Calculated properties

The (11-1) surface of Ga(OH)2F in P-1 (against: InP) was studied in band alignment (HSE06, as a correction to r2SCAN+rVV10) (remark: about 0.5 eV more on a face of like energy), where its barrier for electrons from InP by HSE06 at the most stable face equals -0.05 eV and its limiting barrier from InP by HSE06 equals -0.05 eV.